{"compound": "HfO2:Ba (Pca2₁, 3.12% cation-site substitution, 1.56% of O sites vacant for charge balance)", "system": "film orientation (111), biaxial strain +3%, alloy model: one Hf31BaO63 SQS, domain state: single, tensor axes: 1 = long axis, 3 = P direction from the fluorite reference", "method": "GGA-PBEsol", "remark": "not checked against measurements; functionals disagree widely", "piezoelectric constant d33,f of a clamped film (along its normal) [pm/V]": -1.47}
{"compound": "polar orthorhombic (Pca21) ZrO2 with Al on 9.38% of the cation sites and V on 9.38% of the cation sites", "system": "stress-free, one quasi-random Zr26Al3V3O64 cell, single domain, axis 1 the long one and 3 along the polarization as counted from fluorite", "method": "GGA-PBEsol", "remark": "not checked against measurements; functionals disagree widely", "piezoelectric constant d33,f of a clamped film (along c) [pm/V]": -0.43}
{"compound": "substoichiometric polar Pca2_1 ZrO2 with uncompensated oxygen vacancies occupying 3.12% of the O sublattice", "system": "monodomain (111) film under +2% biaxial epitaxial strain, Zr32O62 cell, long axis along 1, polarization (relative to fluorite) along 3", "method": "r²SCAN+rVV10", "remark": "not checked against measurements", "piezoelectric constant d33,f of a clamped film (along its normal) [pm/V]": -0.93}
{"compound": "Pca2₁ ZrO2 with 25% Ti on the cation sites", "system": "cell and ions relaxed to zero stress, single Zr24Ti8O64 SQS cell, single-domain state, 1 along the long axis, 3 along P measured from the fluorite phase", "method": "LDA", "remark": "not checked against measurements; functionals disagree widely", "piezoelectric constant d33,f of a clamped film (along c) [pm/V]": -6.12}